First-principles data

With r²SCAN, we obtain for an O atom (bonded to 1 In, 1 Ga and 2 Zn; to 1 In, 1 Ga and 1 Zn without the defect; 3.05 Å from the defect) at an O vacancy (charge +2; the missing O was bonded to 2 In and 1 Ga; nearest metals Ga at 2.0 Å, In at 2.4 Å, Zn at 2.8 Å, Ga at 2.8 Å and In at 2.8 Å) in low-density non-crystalline InGaZnO4 (mass density 4.75 g/cm³) (remark: not checked against measurements; a learned potential made the glass; includes a lasting rearrangement of the glass; without the cell's charged background, about 0.2 eV higher per unit of positive charge; with the core hole its sign may differ) an initial-state O 1s binding-energy shift (relative to its element's mean in the defect-free film) of 0.80 eV and an initial-state O 1s binding-energy shift (relative to the same atom without the defect) of 0.58 eV.
Calculations on the reaction aniline → C6H6N* + H* (by C-H scission) on 1 ML H(fcc)/Co(0001) (0.84 nm² cell) with r2SCAN+rVV10 yield a Bader charge of the reacting C atom at the transition state of -0.15 e and a Bader charge of the reacting H atom at the transition state of -0.07 e.